Simulation summary

- Ba₂ZrPbO₆ (space group P4/mmm, tetragonal), +1.5% axial strain in the [001] direction: PBEsol mean transverse strain -0.312 %
- Pt4AgCuIn2 (space group P4/mmm), -4.5% uniaxial strain along [110]: LDA mean transverse strain 1.505 %